Simulation summary

monoclinic Pa2H4Te3 (space group C2/m, monoclinic) | r²SCAN+SOC | SOC-corrected r2SCAN band gap 0.47 eV
rhombohedral Pa3Li4Se8 (space group R-3m, rhombohedral) | DFT-HSE06 | calculated energy gap 2.07 eV
monoclinic Al3Pd2La2 (space group C2/m, monoclinic) | DFT-r2SCAN | occupation n_3p per Al atom 2.1 | occupied Al 3p band center relative to the Fermi level -2.68 eV
cubic TiMn2Ge (space group Fm-3m, cubic) | DFT-r2SCAN (remark: metallic, and in good metals electrons carry most of the heat) | Pugh ratio (K/G) 1.79 | longitudinal elastic wave velocity (vl) 4.93 km/s | transverse acoustic velocity 2.79 km/s | vm 3.10 km/s | Debye temperature TD 383 K | κ_min 1.0 W/(m K)
NiRh5Se8 (space group F-43m) | DFT-r2SCAN | cell volume per atom 19.2 Å³ per atom
monoclinic NpCuBaSe3 (space group P21/m, monoclinic) | r²SCAN+rVV10 shifted to the HSE06 gap | n(589 nm) at 4° from the a axis 2.65 | refractive index at 589 nm nearly normal to the ab plane 2.74 | n (E ∥ b, λ = 589 nm) 3.10
CrNb2O6 (space group P42/mnm) | r²SCAN+U | Pugh ratio (K/G) 2.18 | longitudinal elastic wave velocity (vl) 8.33 km/s | transverse acoustic velocity 4.44 km/s | vm 4.97 km/s | Debye temperature TD 661 K | κ_min 1.9 W/(m K)
Sc8Pd2Pt (space group C2/m) | DFT-r2SCAN | cell volume per atom 21.0 Å³ per atom
monoclinic AlNi4Mn (space group C2/m, monoclinic) | DFT-r2SCAN | elastic stiffness constant C46 -4.8 GPa
monoclinic Ga2PdY2 (space group C2/m, monoclinic) | DFT-r2SCAN | mean Bader basin volume V_Bader of Y 16.8 Å³ | mean Bader basin volume V_Bader of Pd 24.8 Å³ | mean Bader basin volume V_Bader of Ga 24.4 Å³
Li4BiMnO6 (space group C2) | r²SCAN+U | occupation n_2p per O atom 5.1 | O 2p-band center vs. VBM (occupied states) -3.43 eV
rhombohedral WNb6 (space group R-3, rhombohedral) | DFT-r2SCAN | elastic stiffness constant C11 232 GPa | elastic stiffness constant C12 165 GPa | elastic stiffness constant C13 180 GPa | elastic stiffness constant C33 205 GPa | elastic stiffness constant C44 45.8 GPa | elastic stiffness constant C14 -11.1 GPa
tetragonal PdCuCs2Cl6 (space group I4/mmm, tetragonal) | r²SCAN+U+rVV10 | calculated energy gap 0.00 eV
orthorhombic Ni3Fe (space group Cmmm, orthorhombic) | DFT-r2SCAN | real dielectric function ε1(633 nm) -11 | imaginary part of the relative permittivity at 633 nm 25
tetragonal Sr3RaBr8 (space group I4/mmm, tetragonal) | r²SCAN+SOC | valence-band spin splitting Δv 0.00 meV | valence-band spin-splitting strength αv 0.00 eV Å | spin-splitting energy ΔE (CB) 0.00 meV | spin-splitting parameter α of the conduction band 0.00 eV Å
orthorhombic Pt3CaO6 (space group Cmmm, orthorhombic) | r²SCAN+SOC | valence-band spin splitting Δv 0.00 meV | valence-band spin-splitting strength αv 0.00 eV Å | spin-splitting energy ΔE (CB) 0.00 meV | spin-splitting parameter α of the conduction band 0.00 eV Å